DFT-r2SCAN predicts that monoclinic Na₂CO₃(101) (NaCO₂ termination above O, from the bulk band edges) has an ionization potential of 4.95 eV. DFT-r2SCAN predicts that Al₃Ca₂Si₄(001) in Cmc2₁ (Al termination above Al and Al and, on the other side, Ca termination above 2 Si) has a surface energy γ̄ (mean of top and bottom surfaces) of 0.79 J/m^2 and a mean tensile surface stress τ (in-plane average) of 1.6 N/m. r2SCAN with HSE06 band edges gives Se on P's site in arsenopyrite-type RhP2 in P21/c (site 4e at 0.34 0.62 0.13, in the growth that favours it most) (remark: further charges may be stable) a defect formation energy of the +1 charge state for E_F at the valence band edge of 0.05 eV and a defect formation energy of the 0 charge state for E_F at the valence band edge of 0.84 eV. DFT-r2SCAN predicts that a random mixed crystal of Zr₁.₂₅Y₃.₇₅Si₃ in P6₃/mcm has a cell volume per atom of 23.2 Å3/atom.